Calculated properties

crystal & symmetry & case & functional & nearest-neighbor distance of Nb in bulk, q = +1 [angstrom] & q_Löwdin(Nb), bulk, defect charge +1 [e] \\
\hline
CSi & F$\bar{4}$3m, #216 & substitutional Nb on the Si site at a perfect screw dislocation, Burgers vector 1/2⟨110⟩, line along ⟨110⟩, core structure: glide set, reconstructed with a double period, one defect per 12.3 Å of line & r2SCAN & 2.02 & 1.21 \\